Q: What does r2SCAN give for Gd₃Sb₅O₁₂ [I4̄3m, #217]?
A: The ⟨V_Bader⟩(Gd) is 14.4 Å3, the ⟨V_Bader⟩(Sb) is 22.0 Å3 and the ⟨V_Bader⟩(O) is 14.1 Å3.

Q: What does r2SCAN give for CoFeSi₂ [Cm, #8]?
A: The plasma frequency ωp is 2.78 eV, the RMS Fermi velocity is 2.70 ×10⁵ m/s, the product of electrical resistivity ρ and carrier mean free path λ is 21.4 ×10⁻¹⁶ Ω m², the min. plasma freq. is 1.52 eV, the maximum plasma frequency is 3.27 eV and the ρλ along the most favorable axis is 14.7 ×10⁻¹⁶ Ω m².